First-principles data

formula	space group	system	method	remark	work function [eV]	experiment
CoFeB2	Amm2	(010) surface plane, 5.7 Å thick	r²SCAN+rVV10	doubtful	4.55	-
titanium nitride (TiN)	-	(001) surface plane, 14.6 Å thick	PBE	-	2.74	TiN (Fm-3m): work function = 4.6 eV